Computed values

Within hybrid DFT (HSE06), a (001)-oriented tetragonal Ni2Pt surface [I41/amd, #141] (5.5 Å film) (remark: doubtful: it includes the strain energy of another functional's geometry) is found to have a surface energy of 1.47 J/m2.
Within hybrid DFT (HSE06), a Co substitutional on Au in cubic CuAu3 [Pm-3m, #221] (1 in 24) is found to have a substitution energy of -0.12 eV.
A neutral V-on-Ru antisite in TiV2Ru [F-43m] (32-atom cell, from the pure elements) was studied in DFT (r2SCAN), where its formation energy equals 1.25 eV.
Within DFT (r2SCAN), orthorhombic Cu2Fe3Ni3 [Cmmm, #65] (remark: doubtful: the cell and its end members may not have kept one structure) is found to have an energy of mixing from Ni3Cu5 and Ni3Fe5 in the Cmmm structure of 19.03 meV/atom.
Within DFT (PBEsol), a neutral Mn interstitial in Rb2MgMnF6 [P4/mmm] (30-atom cell, from the pure elements) (remark: not the ground state) is found to have a formation energy of 6.65 eV.
hexagonal AlAu2Zr [P63/mmc, #194] was studied in PET-OMat-S (machine-learned potential), where its elastic constant C44 equals 49.78 GPa, its Poisson's ratio (Hill average) equals 0.351, its longitudinal speed of sound in a polycrystal equals 4.111 km/s, its transverse speed of sound in a polycrystal equals 1.969 km/s and its elastic Debye temperature equals 248.0 K.
Within PBEsol+DMFT, a Si substitutional on Ga in tetragonal GaNiFe2 [I4/mmm, #139] (1 in 9) is found to have a largest lasting moment of a d shell in the paramagnet of 1.736 μB and a largest instantaneous moment of a d shell of 2.297 μB.
Within DFT (LDA), a two-dimensional (2D) nanosheet of orthorhombic ZrSSe [Pmn21, #31] (1 layer) is found to have an ionization potential of 6.11 eV.
Within DFT (PBEsol), a neutral Mo vacancy (site 4 of 7) in Ta2Mo13 [P-1] (30-atom cell) is found to have a density of states within about 0.4 eV of the Fermi level of 0.628 states/eV per atom.
Within r2SCANh, a Cd substitutional on Nb in cubic NbAlSr2O6 [Fm-3m, #225] (1 in 4) (remark: doubtful: the moment doesn't fit the electron count, so bands are partly filled on this k-mesh) is found to have a theoretical widest gap near the Fermi level of 3.118 eV, a theoretical gap between filled and empty levels of 0.000 eV, a net spin moment of the cell of 2.248 μB and a largest spin moment on one atom of 0.235 μB.
Within HISS, Ru substituting for Pb in alpha-PbO [P4/nmm] (1 in 16) (remark: doubtful: differences from other cells or methods may come from unequal k-meshes, smearings or other settings) is found to have a largest spin moment on one atom of 1.416 μB.
A thin film exposing the (001) face of Ni2Co5 (about 11 Å thick ({210} on the underlying cubic axes), with Ru for the outermost Co) was studied in SOGGA, where its work function equals 4.29 eV.
tetragonal Pd12Sc3Mg [P4/mmm, #123] was studied in DFT (PBEsol), where its density of states within about 0.4 eV of the Fermi level equals 0.775 states/eV per atom.
Within hybrid DFT (HSE06), a Cd substitutional on Hg in orthorhombic HgMg2S3 [Fdd2, #43] (12.5% Cd) is found to have a lattice constant a of 8.115 Å, a lattice constant b of 24.34 Å, a lattice constant c of 11.50 Å, a mean distance from the doped site to its 4 nearest neighbours of 2.545 Å and a change in volume per atom of -0.061 %.
A Cl substitutional on S (next to 4 Zn) in trigonal Zn2MgS3 [P31m, #157] (1 in 18) was studied in TASK (remark: doubtful: the moment doesn't fit the electron count, so bands are partly filled on this k-mesh), where its net spin moment of the cell equals 0.500 μB and its largest spin moment on one atom equals 0.048 μB.
rhombohedral Bi2CuCs5 [R-3m, #166] was studied in HISS+SOC, where its theoretical smallest direct gap equals 1.051 eV.
Within DFT (PBEsol), the (100) surface of SrAg2GaSi [I4mm] (6.7 Å film) is found to have a mean distance to the nearest neighbour of 2.640 Å, a distance between the film's outermost nuclei of 4.799 Å and a shortest distance between two atoms of 2.409 Å.
Within optB88-vdW, a two-dimensional (2D) nanosheet of monoclinic ordered Hf0.5Ti0.5Te2 [P2/m, #10] (3 layers) is found to have a density of states within about 0.2 eV of the Fermi level of 0.319 states/eV per atom.
Within HISS, an Au substitutional on Cu (4-fold site) in monoclinic InCu3O6 [C2/m, #12] (1 in 9) is found to have a density of states within about 0.4 eV of the Fermi level of 0.000 states/eV per atom, a net spin moment of the cell of 12 μB and a largest spin moment on one atom of 1.144 μB.
Within PBEsol+U, AlInV2O8 [C2/m] is found to have a theoretical band gap of 3.12 eV.
Within HISS, Ta2Ru [P-3m1] is found to have a density of states within about 0.4 eV of the Fermi level of 0.248 states/eV per atom.
orthorhombic ordered Mo0.25W0.75Pt2 [Immm, #71] was studied in PET-OMat-S (machine-learned potential), where its transverse speed of sound in a polycrystal equals 2.020 km/s and its elastic Debye temperature equals 271.3 K.
rhombohedral Sc2S3 [R-3, #148] was studied in hybrid DFT (HSE06), where its theoretical widest gap near the Fermi level equals 2.458 eV and its theoretical gap between filled and empty levels equals 2.458 eV. Measurements on Sc2S3 (Fddd) find a band gap of 2.78 eV.
rhombohedral SnGa2CaO6 [R-3, #148] was studied in G0W0+BSE, where its refractive index at 589 nm with excitons equals 1.924.